DFT results

* Ac3C4 in Cmmm: DFT-r2SCAN density ρ 8.52 g/cm³, energy above the lowest-energy combination of other phases 227 meV/atom, cohesion energy 5.86 eV per atom, total DOS at the Fermi energy 0.38 per eV per atom
* MnFe3Ga in P21/m, (11-2) surface: DFT-r2SCAN surface energy γ 1.97 J/m²
* PbYBiZrO6 in Pc: r2SCAN+rVV10 E_f -2.68 eV per atom
* ZnSb2 in P21/c, temperature: 600, bands: hse06, carriers: electrons, doping: 19: perturbation theory (r2SCAN) high-frequency dielectric constant ε_∞ used in the AMSET calculation 14.0